Simulation summary

At the DFT-PBEsol level, SiC (010) (space group Amm2) (9.4 Å thick film) shows a computed VBM–CBM gap of 0.00 eV. In the lab, bulk SiC (3C) shows a band gap of 2.3 eV (indirect; same value listed for 0 K and room temperature).
At the GFN1-xTB (tight binding) level, a Sb-for-S substitution (site 1 of 3) in Pt3TeS3Se2 (space group P3m1) (substitution level 1/12) shows a DOS near EF (about ±0.4 eV) of 0.304 states/eV per atom.